Compound	Space group	System	Theory	Remark	Result
α-Al2O3	R-3c, No. 167	Mg–H complex (Mg_Al–H_i), charge +1, spin 1/2, about C1 symmetry, nucleus: H with 1 O at 0.99 Å, part of the defect, 2.35 Å from the atom with the most spin	r²SCAN on HSE06 geometries	this charge is never the stable one	isotropic ¹H hyperfine coupling a 0.27 MHz; axial ¹H hyperfine coupling b (A∥ = a + 2b) 4.09 MHz; net spin on the atom (in its Voronoi cell) 0.000 electrons
gaseous GeMe3Cl⁺	-	doublet, cation of: chlorotrimethylgermane	ωB97X-D3(BJ)	-	largest C-Ge-Cl angle 114 degrees